formula, method, remark, segregation energy referenced to the solute's lowest-energy site in bulk Cu (negative values favor segregation) [eV]
intergranular diffusion of Ta along the Σ5 (310)[001] symmetrical tilt boundary in fcc Cu, DFT (r2SCAN), this method missed its lab check, -1.10